Computed values

Formula & Space group & System & Theory & Remark & Result \\
\hline
wurtzite gallium nitride & P6₃mc & Be–H defect pair (Be_Ga–Hᵢ), charge 0, atom: Be with 3 N at 1.70 Å, part of the defect & HSE06 ΔSCF on r²SCAN geometries & such values missed their lab check, which had only other elements & Be 1s XPS chemical shift vs. Be on the Ga site (q = -1) 0.81 eV \\
B3 aluminum arsenide & - & Be–vacancy defect pair (Be_Al–V_As), charge +2, atom: Be with 3 As at 2.21 Å, part of the defect & PBEsol ΔSCF on r²SCAN geometries & such values missed their lab check, which had only other elements; one k-point can split like atoms by about 0.3 eV & Be 1s XPS chemical shift vs. Be on the Al site (q = -1) 1.29 eV \\